Calculated properties

Bi3Te2Se (space group P-3m1) / r2SCAN+rVV10 / D(E_F) with spin-orbit interaction: 0.04 per eV per atom
Y2ScPt2 (space group P4/mbm) / r2SCAN meta-GGA / D(E_F) with spin-orbit interaction: 0.58 per eV per atom / cohesive energy including spin-orbit coupling: 5.60 eV/atom
BaPt2CuGa4 (space group R-3m) / r2SCAN meta-GGA / D(E_F) with spin-orbit interaction: 0.40 per eV per atom
SrAu3Si2 (space group C2/m) / r2SCAN meta-GGA / D(E_F) with spin-orbit interaction: 0.36 per eV per atom
Hg2GaCl (space group P2_1/m) / r2SCAN+rVV10 / D(E_F) with spin-orbit interaction: 0.12 per eV per atom
Rb2Pu2Br7 (space group Cmmm) / r2SCAN+rVV10 / D(E_F) with spin-orbit interaction: 0.87 per eV per atom
HfPtAuZn (space group F-43m) / r2SCAN meta-GGA / D(E_F) with spin-orbit interaction: 0.45 per eV per atom
ScTaFeRu (space group F-43m) / r2SCAN meta-GGA / D(E_F) with spin-orbit interaction: 0.24 per eV per atom / cohesive energy including spin-orbit coupling: 5.88 eV/atom
Ba2Ni4Ga3Sn (space group P-4m2) / r2SCAN meta-GGA / D(E_F) with spin-orbit interaction: 0.61 per eV per atom
AcAg4Cd2 (space group I4/mmm) / r2SCAN meta-GGA / D(E_F) with spin-orbit interaction: 0.47 per eV per atom
TaPd6Au (space group P4/mmm) / r2SCAN meta-GGA / D(E_F) with spin-orbit interaction: 0.47 per eV per atom
β-NdIr2Si2 / r2SCAN meta-GGA / D(E_F) with spin-orbit interaction: 0.45 per eV per atom